DFT results

| compound | system | theory | remark | result |
|---|---|---|---|---|
| dissociative electron ionisation of an isolated SnCl(NH$_{2}$)$_{2}$ molecule into Sn(NH$_{2}$)$_{2}$⁺, atomic chlorine and 2 outgoing electrons | - | PBE0-D3(BJ)//ωB97X-D3(BJ) | not checked against measurements | thermochemical onset at 0 K 10.53 eV |
| wurtzite-phase AlN(0001) layer between two rhodium (111) contacts held at the same potential | 8-cation-layer film, fcc Rh electrodes strained to the film's lattice, monodomain, sharp interfaces | r2SCAN+rVV10 | the same calculation in HSE06 missed its lab check | electron Schottky barrier height with polarization pointing away from the interface 3.40 eV; electron Schottky barrier height with polarization pointing toward the interface 3.32 eV; p-type Schottky barrier with polarisation pointing away from the interface 1.53 eV; p-type SBH (polarization into the interface) 1.61 eV |
| reaction CH$_{2}$NCH$_{2}$(a) → CH$_{2}$NCH(a) + H(a) on δ-Ni$_{2}$Si(100), Ni termination, b < a < c axis convention | - | harmonic transition-state theory on r2SCAN+rVV10//rev-vdW-DF2 | the same calculation in rev-vdW-DF2 missed its lab check on barriers | base-10 logarithm of the forward reaction rate constant in s⁻¹ at 200 °C 6.1; base-10 logarithm of the forward reaction rate constant in s⁻¹ at 300 °C 7.4; base-10 logarithm of the forward reaction rate constant in s⁻¹ at 400 °C 8.3; log₁₀(k_−1/s⁻¹), reverse step, per site with θ = 1 for each reacting adsorbate, T = 300 °C 9.0 |
| *CHOH → *HCO + *H on the Al/Sc-terminated Al$_{3}$Sc(111) facet | - | harmonic transition-state theory on r2SCAN+rVV10//rev-vdW-DF2 | the same calculation in rev-vdW-DF2 missed its lab check on barriers | base-10 logarithm of the forward reaction rate constant in s⁻¹ at 200 °C 6.5; base-10 logarithm of the forward reaction rate constant in s⁻¹ at 300 °C 7.7; base-10 logarithm of the forward reaction rate constant in s⁻¹ at 400 °C 8.5; log₁₀(k_−1/s⁻¹), reverse step, per site with θ = 1 for each reacting adsorbate, T = 300 °C 1.4 |